Computed values

formula; case; functional; remark; molecular adsorption energy (negative if bound) [eV]
dehydrated a-SiO2 (1.4 free OH nm⁻², strained and exposed Si); Ge2H6 adsorbed, surface cell area 1.45 nm²; ωB97M-V//r²SCAN+rVV10; "not checked against measurements; one patch of a glass that a learned potential made; the slab has a lower form"; -0.59